Calculated properties

Within r2SCAN meta-GGA, an O atom (bonded to 1 In, 1 Ga and 1 Zn; 3.04 Å from the defect) at an O vacancy with one H 2.1 Å away (charge -1; as H on metal; the missing O was bonded to 2 In and 2 Zn; the metals nearest to the vacant site are In at 1.4 Å, Zn at 2.2 Å, Zn at 2.6 Å, Zn at 2.7 Å and In at 2.7 Å) in In-Ga-Zn oxide (amorphous, 5:1:6 metal atomic ratio) (remark: such values missed their lab check; a learned potential made the glass; the structure isn't a minimum in HSE06; it may ionize in a larger cell; metals trap two of the electrons, and in HSE06 such forms are almost never as stable as charge +1) is found to have a quadrupole coupling C_Q of ¹⁷O of 4.93 MHz and a field-gradient asymmetry η of 0.78. isolated W(ads) on biaxially strained Ti(0001) (ε = −3%, compressive) was studied in r²SCAN+rVV10 (remark: not checked against measurements; functionals disagree on its spin; the clean slab's structure differs between functionals), where its hopping diffusion barrier in the easiest direction equals 0.022 eV. The reaction O-ZnMe* + H2O → O-Zn(OH)* + CH4 (co-reactant's ligand exchange; following O-H* + ZnMe2 → O-ZnMe* + CH4; the grafted Zn is bonded to two O of the surface) on amorphous InGaZnO4 with 6.9 OH per nm² (1.16 nm² cell) was studied in transition-state theory on r²SCAN+rVV10 (remark: this method missed its lab check on barriers; a lower path may exist; one patch of a glass that a learned potential made; the barrier may be largely the molecule's release from another site), where its log10 of the rate of crossing the barrier in s⁻¹ (from the gas at 1 Torr, per free site, 200 °C) equals -1.6, its log10 of the rate of crossing the barrier in s⁻¹ (from the gas at 1 Torr, per free site, 300 °C) equals -1.1, its log10 of the rate of crossing the barrier in s⁻¹ (from the gas at 1 Torr, per free site, 400 °C) equals -0.8, its log10 of the rate constant of crossing the barrier in s⁻¹ (from the adsorbed state, 100 °C) equals -4.5, its log10 of the rate constant of crossing the barrier in s⁻¹ (from the adsorbed state, 200 °C) equals -1.0 and its log10 of the rate constant of crossing the barrier in s⁻¹ (from the adsorbed state, 300 °C) equals 1.3. A substitutional vanadium impurity at the Hf site in hafnium silicate (I4₁/amd, #141) (charge -1, spin 1, about Cs symmetry, nucleus: O with 1 Si at 1.62 Å, 1 V at 2.16 Å and 1 Hf at 2.21 Å, 2.16 Å from the atom with the most spin) was studied in r²SCAN on HSE06 geometries (remark: in a test radical the isotropic part was over 25% off the all-electron value), where its isotropic ¹⁷O hyperfine coupling a equals -1.16 MHz and its axial ¹⁷O hyperfine coupling b (A∥ = a + 2b) equals 0.61 MHz. Within r2SCAN meta-GGA, vacancy-mediated Pd diffusion in dititanium nitride (P4₂/mnm, #136) (on Ti's site, paired with a vacancy of Ti) (remark: not checked against measurements) is found to have a solute-vacancy binding energy (positive if they attract) of 0.58 eV. Au self-diffusion along the Σ9 (114)[1-10] symmetric tilt grain boundary in fcc Au was studied in RPBE (remark: the same calculation in r2SCAN missed its lab check), where its formation energy of the Au vacancy equals 0.29 eV and its formation energy of the Au self-interstitial equals 1.01 eV. Na on Ga's site in β-Ga2O3 (C2/m) (on the Ga site with 6 O neighbours at a mean 2.00 Å, net spin 2 μB at charge +2 and 1 μB at charge +1) was studied in DD-r²SCAN (remark: such values missed their lab check), where its vertical emission energy if radiative (electron capture at charge +2) equals 2.91 eV and its vertical photoionization energy (electron release from charge +1) equals 5.42 eV. Within r2SCAN meta-GGA, a Ti atom (bonded to 1 O at 1.81 Å and 5 N at 2.04 to 2.21 Å; 2.7 Å from the defect's centre; in the electrode's outer plane) at H on O's site (2.0 Å into the monoclinic HfO2(010) from the electrode's outer plane) in a stack of m-HfO₂(010) with TiN(001) top and bottom electrodes and 7.5 additional O atoms per nm² (remark: one small model of the interface; includes a wider rearrangement of the stack; atoms move off their sites) is found to have a Bader charge of Ti (ground state) of 2.04 e. HCHO(ads) → HCO(ads) + H(ads) on Ru(0001) at a CO precoverage of 9.8 nm⁻² (1.02 nm² cell) was studied in harmonic transition-state theory on r²SCAN+rVV10//rev-vdW-DF2 (remark: the same calculation in rev-vdW-DF2 missed its lab check on clean surfaces' barriers; any barrier to entering the layer is left out), where its log10 of the reaction probability per collision from the gas (300 °C, if the layer doesn't block it) equals 0.0. Within HSE06-D3(BJ)//r²SCAN+rVV10 with a ωB97M-V cluster correction, the reaction B-O-H* + Sn(NMe2)4 → B-O-Sn(NMe2)3* + HNMe2 (next cycle's ligand exchange; following O-H* + BCl3 → O-BCl2* + HCl and then O-BCl2* + H2O → O-BCl(OH)* + HCl and then O-BCl(OH)* + H2O → O-B(OH)2* + HCl; the grafted B is bonded to one O of the surface) on SiO₂(101) (α-cristobalite, 4.9 single silanols/nm²) (1.63 nm² cell) (remark: r2SCAN+rVV10 missed its lab check on barriers; a lower path may exist) is found to have an activation barrier (from the adsorbed state) of 0.52 eV, a transition-state energy (relative to the separated reactants) of -1.06 eV, a reverse barrier (from the adsorbed products) of 1.25 eV and an overall barrier (largest rise from any state to a later one, desorption included) of 1.57 eV. Mo on In's site next to interstitial O in bixbyite In2O3 (Ia-3) (in its lowest form at each charge) was studied in HSE06 hybrid DFT (remark: not checked against measurements), where its transition level above valence band (+1/0) equals 2.32 eV, its pressure coefficient of the transition level's height above the valence band (+1/0) equals -3 meV/GPa and its pressure coefficient of the transition level's depth below the conduction band (+1/0) equals 40 meV/GPa. Within PBE0-D3(BJ), the gas-phase reaction WBr4 + NH3 → WBr3(NH2) + HBr (remark: not checked against measurements) is found to have a reaction entropy at 298 K and 1 bar of 17 J/(mol K). Within DFT (PBEsol), Ag_4 on ML 1T-SnS₂ (lowest form found, unreacted with the surface) (remark: the same calculation in r2SCAN+rVV10 missed its lab check) is found to have a binding energy per atom against isolated adatoms (positive if bound) of 0.18 eV, an energy to detach one atom as an isolated adatom of 0.48 eV, an energy per atom relative to the bulk metal of 0.96 eV, a binding energy per atom against free atoms (positive if bound) of 2.12 eV and an energy to split into adsorbed clusters of 2 and 2 atoms of 1.54 eV. Within r²SCAN ΔSCF on r²SCAN+rVV10 geometries, a surface Cu atom (bonded to 8 Cu, and to Cl and Si of the adsorbate; 0.1 Å above the adsorbate-free surface's top heavy atom; one of 2 alike) beside reacted SiHCl3 (split into Cl2HSi (on Cu) and Cl (on Cu)) on bare Cu(100) (coverage 0.99 per nm²) (remark: its lab check passed, but had no case like this; other products may be lower) is found to have a core-level Cu 2p3/2 binding energy (from the Fermi level, calibrated to one measured line) of 932.66 eV, a core-level Cu 2p3/2 binding-energy shift (relative to the substrate's own line) of -0.15 eV, an initial-state part of the Cu 2p3/2 shift (relative to the substrate's own line) of -0.38 eV and a final-state (screening) part of the Cu 2p3/2 shift (relative to the substrate's own line) of 0.23 eV. Interstitial Co (Coᵢ) in ferroelectric lithium tantalate was studied in G0W0 from r²SCAN + r²SCAN relaxation energies (remark: a lower state may be missing; less sure for a partly filled d or f shell; the host's gap is unsure; not converged with the cell's size; not checked against measurements), where its transition level above valence band (+4/+3) equals 1.23 eV. a vacuum-separated Hf₀.₅Zr₀.₅O₂ (001) slab containing 6 cation layers and constructed from the monoclinic structure (space group P21/c) (Hf and Zr in alternate planes, 2×1 cell, bare, doped with 1 Si for Hf per 53 Å² cell, dopants in the second cation layer at the face with the lower vacuum level before doping) was studied in one-shot HSE06 on r²SCAN+rVV10 orbitals and geometries (remark: not checked against measurements), where its solution energy (taking up α-cristobalite and giving off monoclinic HfO2) equals 1.454 eV per Si.